Calculations on monoclinic K3BAs2 in C2/c, no. 15 with PBEsol yield a calculated maximum gap around the Fermi energy of 1.378 eV and a calculated energy of the lowest unoccupied state relative to the highest occupied state of 1.378 eV.

Calculations on N substituting for S (next to 4 Cd) in Cd4ZnS5 in I-4 (20% N) with PBEsol yield a calculated maximum gap around the Fermi energy of 0.913 eV and a calculated energy of the lowest unoccupied state relative to the highest occupied state of 0.000 eV.

With r2SCAN, we obtain for the (100) tetragonal AlIn2Sc5 surface in I4/mmm, no. 139 (11.1 Å film) a work function Φ of 3.57 eV.

With PBEsol, we obtain for tetragonal In8Au3Cu in P422, no. 89 a cell volume per atom of 21.0 Å³ per atom.

With r2SCAN, we obtain for the (001) tetragonal ordered Ta0.2Nb0.8 surface in I4/m, no. 87 (6.5 Å film) an E_surf of 2.73 J/m^2.

Calculations on a (10-10) film of MgLaCu2 (about 8 Å thick, with Au for the outermost Cu) with LDA yield a work function Φ of 3.67 eV.

Calculations on the (10-10) hexagonal Ti2NSb surface in P6_3/mmc, no. 194 (13.9 Å film) with HSE06 (remark: doubtful: it includes the strain energy of another functional's geometry) yield an E_surf of 2.06 J/m^2.

Calculations on a film with its surfaces parallel to the (010) planes of In2Hf (about 14 Å thick) with HISS yield an electronic DOS in a window of about ±0.2 eV centered on the Fermi energy of 0.269 states/eV per atom.

With HISS, we obtain for tetragonal Mo13Nb2Ta in P4/mmm, no. 123 a mixing enthalpy with respect to Pm-3m Nb3Mo13 and Pm-3m Ta3Mo13 of 0.285 meV atom⁻¹.

Calculations on BaYCuNiO5 in P4mm with PBEsol+DMFT yield a largest long-lived d-shell local moment in the paramagnetic state of 1.010 μB and a max. d-shell μ_inst of 1.524 μB.

Calculations on ScGa2N3 in Cmc21 with N12 (remark: doubtful: it includes the strain energy of another functional's geometry) yield an E_form of -0.77 eV per atom.

Calculations on the (010) orthorhombic Ni2Pd4Ge2Si surface in Amm2, no. 38 (16.3 Å film) with PBEsol yield a work function Φ of 4.72 eV.

Calculations on the point defect Cl_{i} (q = 0) in trigonal LiRbTeCl6 in P312, no. 149 (27-atom cell) with DD-PBE0 yield a calculated energy of the lowest unoccupied state relative to the highest occupied state of 3.664 eV, a M_tot per cell of 1 μB and a largest on-site spin moment of 0.569 μB.

With rev-vdW-DF2, we obtain for orthorhombic AlRu3Sc2 in Cmmm, no. 65 (remark: doubtful: it includes the strain energy of another functional's geometry) an E_form of -0.57 eV per atom.

Calculations on the (11-20) rhombohedral ZnCuNiY surface in R3m, no. 160 (6.2 Å film) with HSE06 yield a work function Φ of 3.86 eV.

With r2SCAN, we obtain for ScAuIn in P-6m2 an electronic DOS in a window of about ±0.2 eV centered on the Fermi energy of 0.725 states/eV per atom and a mean magnitude of the group velocity on the Fermi surface of 4.418 10⁵ m/s.